Computed values

| compound | case | method | remark | initial-state Ga 1s core-level binding energy shift relative to the Ga average in the defect-free film [eV] | initial-state Ga 1s core-level binding energy shift relative to the same atom in the defect-free structure [eV] |
|---|---|---|---|---|---|
| non-crystalline InGaZnO4 | Ga atom (bonded to 4 O; 3.12 Å from the defect) at an O vacancy holding two H (charge 0; as two H on metals; the missing O was bonded to 3 In and 1 Zn; nearest metals Zn at 1.9 Å, In at 2.2 Å, In at 2.2 Å, In at 2.3 Å and Zn at 3.0 Å) | DFT (r2SCAN) | not checked against measurements; a learned potential made the glass; with the core hole its sign may differ | -0.09 | 0.02 |
| non-crystalline Ga2O3 | Ga atom (bonded to 4 O; 3.27 Å from the defect) at interstitial H (charge -1; as a hydroxyl; nearest metals Ga at 2.3 Å, Ga at 2.5 Å, Ga at 2.6 Å, Ga at 2.9 Å and Ga at 3.2 Å) | DFT (r2SCAN) | not checked against measurements; a learned potential made the glass; metals trap two of the electrons, and in HSE06 such forms are almost never as stable as charge +1; includes a lasting rearrangement of the glass; without the cell's charged background, about 0.2 eV higher per unit of positive charge; with the core hole its sign may differ | 0.16 | 0.14 |
| amorphous Ga-Zn oxide (Ga:Zn = 5:1) | Ga atom (with a share of the trapped electrons; neighbours O at 1.83, 1.93 and 1.94 Å; nearest metal Ga at 2.58 Å; 1.51 Å from the defect) at an O vacancy (charge 0; the missing O was bonded to 3 Ga; nearest metals Ga at 1.4 Å, Ga at 1.5 Å, Ga at 2.1 Å, Ga at 3.2 Å and Ga at 3.3 Å) | DFT (r2SCAN) | not checked against measurements; a learned potential made the glass; with the core hole its sign may differ | 0.01 | 0.11 |
| a-InGaZnO (In:Ga:Zn = 3:2:1) | Ga atom (neighbours O at 1.86, 1.89, 1.91 and 2.04 Å; H at 1.81 Å; nearest metal In at 3.04 Å; 1.81 Å from the defect) at interstitial H (charge -1; as H on metal; nearest metals Ga at 1.8 Å, In at 2.0 Å, Zn at 2.4 Å, In at 2.5 Å and Ga at 2.8 Å) | DFT (r2SCAN) | not checked against measurements; a learned potential made the glass; usually not the lowest form at this charge; includes a lasting rearrangement of the glass; without the cell's charged background, about 0.2 eV higher per unit of positive charge; with the core hole its sign may differ | 0.02 | -0.04 |
| a-InGaZnO (In:Ga:Zn = 1:3:2) | Ga atom (bonded to 4 O; 3.38 Å from the defect) at an O vacancy (charge +2; the missing O was bonded to 1 Ga and 2 Zn; nearest metals Zn at 2.4 Å, Zn at 2.6 Å, Ga at 2.8 Å, Ga at 3.4 Å and Ga at 3.4 Å) | DFT (r2SCAN) | not checked against measurements; a learned potential made the glass; without the cell's charged background, about 0.2 eV higher per unit of positive charge; with the core hole its sign may differ | -0.03 | -0.12 |
| a-InGaZnO (In:Ga:Zn = 1:2:1) | Ga atom (neighbours O at 1.88, 1.93, 1.96 and 2.02 Å; H at 1.60 Å; nearest metal Ga at 2.80 Å; 1.6 Å from the defect) at an O vacancy holding one H (charge -1; as H on metal; the missing O was bonded to 1 In and 2 Ga; nearest metals In at 1.6 Å, Ga at 1.7 Å, Ga at 2.0 Å, Zn at 3.4 Å and In at 3.8 Å) | DFT (r2SCAN) | not checked against measurements; a learned potential made the glass; metals trap two of the electrons, and in HSE06 such forms are almost never as stable as charge +1; without the cell's charged background, about 0.2 eV higher per unit of positive charge; with the core hole its sign may differ | -0.10 | -0.04 |
| a-InGaO (In:Ga = 1:1) | Ga atom (bonded to 4 O; 3.98 Å from the defect) at an O vacancy holding one H (charge +1; as H on metal; the missing O was bonded to 1 In and 2 Ga; nearest metals Ga at 1.7 Å, In at 2.2 Å, Ga at 2.8 Å, In at 3.4 Å and Ga at 3.6 Å) | DFT (r2SCAN) | not checked against measurements; a learned potential made the glass; includes a lasting rearrangement of the glass; without the cell's charged background, about 0.2 eV higher per unit of positive charge; with the core hole its sign may differ | -0.18 | -0.22 |
| a-InGaZnO (In:Ga:Zn = 5:1:3) | Ga atom (bonded to 4 O; 2.40 Å from the defect) at interstitial H (charge -1; as a hydroxyl; nearest metals Ga at 2.4 Å, Ga at 2.6 Å, Zn at 2.6 Å, In at 2.7 Å and In at 2.8 Å) | DFT (r2SCAN) | not checked against measurements; a learned potential made the glass; it may ionize in a larger cell; metals trap two of the electrons, and in HSE06 such forms are almost never as stable as charge +1; includes a lasting rearrangement of the glass; without the cell's charged background, about 0.2 eV higher per unit of positive charge; with the core hole its sign may differ | -0.01 | 0.04 |
| a-InGaZnO (In:Ga:Zn = 3:1:2) | Ga atom (bonded to 5 O; to 4 O without the defect; 3.38 Å from the defect) at interstitial H (charge -1; as H on metal; nearest metals Zn at 1.7 Å, In at 1.9 Å, Ga at 2.4 Å, Zn at 3.2 Å and In at 3.3 Å) | DFT (r2SCAN) | not checked against measurements; a learned potential made the glass; usually not the lowest form at this charge; without the cell's charged background, about 0.2 eV higher per unit of positive charge; with the core hole its sign may differ | -0.15 | -0.08 |
| a-InGaZnO (In:Ga:Zn = 2:2:1) | Ga atom (bonded to 4 O; 3.99 Å from the defect) at interstitial H (charge -1; as H on metal; nearest metals In at 1.8 Å, Ga at 2.7 Å, In at 2.9 Å, Ga at 3.3 Å and Ga at 3.7 Å) | DFT (r2SCAN) | not checked against measurements; a learned potential made the glass; usually not the lowest form at this charge; includes a lasting rearrangement of the glass; without the cell's charged background, about 0.2 eV higher per unit of positive charge; with the core hole its sign may differ | 0.17 | -0.04 |
| a-InGaZnO (In:Ga:Zn = 2:1:1) | Ga atom (with a share of the trapped electrons; neighbours O at 1.83, 1.87 and 1.89 Å; nearest metal In at 2.62 Å; 4.23 Å from the defect) at interstitial H (charge -1; as a hydroxyl; nearest metals In at 2.8 Å, In at 2.8 Å, In at 2.9 Å, In at 3.0 Å and In at 3.1 Å) | DFT (r2SCAN) | not checked against measurements; a learned potential made the glass; it may ionize in a larger cell; metals trap two of the electrons, and in HSE06 such forms are almost never as stable as charge +1; includes a lasting rearrangement of the glass; without the cell's charged background, about 0.2 eV higher per unit of positive charge; with the core hole its sign may differ | -0.17 | 0.13 |
| amorphous In-Ga-Zn oxide (In:Ga:Zn = 1:3:6) | Ga atom (with a share of the trapped electrons; neighbours O at 1.86, 1.91 and 1.95 Å; nearest metal In at 2.60 Å; 2.54 Å from the defect) at an O vacancy holding one H (charge -1; as H on metal; the missing O was bonded to 2 In, 1 Ga and 1 Zn; nearest metals In at 2.0 Å, Zn at 2.0 Å, Ga at 2.5 Å, In at 2.6 Å and Zn at 3.1 Å) | DFT (r2SCAN) | not checked against measurements; a learned potential made the glass; the structure isn't a minimum in HSE06; metals trap two of the electrons, and in HSE06 such forms are almost never as stable as charge +1; includes a lasting rearrangement of the glass; without the cell's charged background, about 0.2 eV higher per unit of positive charge; with the core hole its sign may differ | -0.03 | 0.38 |
| amorphous In-Ga oxide (In:Ga = 1:5) | Ga atom (bonded to 4 O; to 5 O without the defect; 2.38 Å from the defect) at an O vacancy (charge 0; the missing O was bonded to 1 In and 3 Ga; nearest metals Ga at 1.3 Å, In at 2.2 Å, Ga at 2.4 Å, Ga at 3.0 Å and In at 3.5 Å) | DFT (r2SCAN) | not checked against measurements; a learned potential made the glass; with the core hole its sign may differ | 0.25 | 0.11 |
| a-GaZnO (Ga:Zn = 2:1) | Ga atom (bonded to 4 O; 3.37 Å from the defect) at an O vacancy holding one H (charge +1; as H on metal; the missing O was bonded to 3 Ga; nearest metals Ga at 1.9 Å, Ga at 2.4 Å, Ga at 2.6 Å, Ga at 3.0 Å and Zn at 3.3 Å) | DFT (r2SCAN) | not checked against measurements; a learned potential made the glass; includes a lasting rearrangement of the glass; without the cell's charged background, about 0.2 eV higher per unit of positive charge; with the core hole its sign may differ | 0.15 | 0.17 |
| a-InGaO (In:Ga = 3:1) | Ga atom (bonded to 5 O; 3.93 Å from the defect) at an O vacancy holding one H (charge -1; as H on metal; the missing O was bonded to 3 In and 1 Ga; nearest metals In at 2.0 Å, Ga at 2.1 Å, In at 2.5 Å, In at 3.3 Å and In at 3.6 Å) | DFT (r2SCAN) | not checked against measurements; a learned potential made the glass; it may ionize in a larger cell; metals trap two of the electrons, and in HSE06 such forms are almost never as stable as charge +1; includes a lasting rearrangement of the glass; without the cell's charged background, about 0.2 eV higher per unit of positive charge; with the core hole its sign may differ | 0.01 | 0.02 |
| a-InGaZnO (In:Ga:Zn = 2:3:1) | Ga atom (bonded to 5 O; 3.41 Å from the defect) at interstitial H (charge +1; as a hydroxyl; nearest metals Ga at 2.4 Å, Ga at 2.7 Å, In at 2.7 Å, Zn at 2.8 Å and Ga at 2.9 Å) | DFT (r2SCAN) | not checked against measurements; a learned potential made the glass; without the cell's charged background, about 0.2 eV higher per unit of positive charge; with the core hole its sign may differ | -0.20 | 0.12 |
| a-InGaZnO (In:Ga:Zn = 10:1:1) | Ga atom (with a share of the trapped electrons; neighbours O at 1.84, 1.85 and 1.94 Å; nearest metal In at 2.81 Å; 2.66 Å from the defect) at interstitial H (charge -1; as a hydroxyl; nearest metals In at 2.6 Å, Ga at 2.7 Å, In at 2.7 Å, In at 2.7 Å and In at 2.8 Å) | DFT (r2SCAN) | not checked against measurements; a learned potential made the glass; it may ionize in a larger cell; metals trap two of the electrons, and in HSE06 such forms are almost never as stable as charge +1; without the cell's charged background, about 0.2 eV higher per unit of positive charge; with the core hole its sign may differ | 0.32 | 0.45 |
| amorphous In-Ga oxide (In:Ga = 2:1) | Ga atom (bonded to 5 O; 3.77 Å from the defect) at interstitial H (charge -1; as H on metal; nearest metals Ga at 1.8 Å, In at 1.8 Å, In at 2.9 Å, Ga at 3.0 Å and Ga at 3.3 Å) | DFT (r2SCAN) | not checked against measurements; a learned potential made the glass; usually not the lowest form at this charge; without the cell's charged background, about 0.2 eV higher per unit of positive charge; with the core hole its sign may differ | -0.12 | 0.03 |
| a-GaZnO (Ga:Zn = 1:1) | Ga atom (bonded to 4 O; 3.74 Å from the defect) at interstitial H (charge -1; as a hydroxyl; nearest metals Zn at 2.3 Å, Ga at 2.3 Å, Ga at 2.5 Å, Ga at 3.2 Å and Zn at 3.3 Å) | DFT (r2SCAN) | not checked against measurements; a learned potential made the glass; it may ionize in a larger cell; metals trap two of the electrons, and in HSE06 such forms are almost never as stable as charge +1; includes a lasting rearrangement of the glass; without the cell's charged background, about 0.2 eV higher per unit of positive charge; with the core hole its sign may differ | -0.09 | 0.01 |
| a-InGaZnO (In:Ga:Zn = 4:1:1) | Ga atom (bonded to 4 O; to 5 O without the defect; 2.95 Å from the defect) at an O vacancy holding one H (charge -1; as H on metal; the missing O was bonded to 1 In and 2 Ga; nearest metals Zn at 1.7 Å, In at 1.8 Å, In at 2.3 Å, In at 2.4 Å and Ga at 3.5 Å) | DFT (r2SCAN) | not checked against measurements; a learned potential made the glass; metals trap two of the electrons, and in HSE06 such forms are almost never as stable as charge +1; without the cell's charged background, about 0.2 eV higher per unit of positive charge; with the core hole its sign may differ | 0.25 | 0.13 |